First-principles data

Task: estimate the r2SCAN meta-GGA result for substitutional Mg on Al sites at the Σ5 (210)[001] STGB in L1₂ Al3Sc (2.68 solute atoms per nm²).
Answer: minimum Mg–Al separation 2.82 angstrom, minimum Mg–Sc separation 3.01 angstrom and additional expansion perpendicular to the boundary plane vs. the clean boundary 0.11 angstrom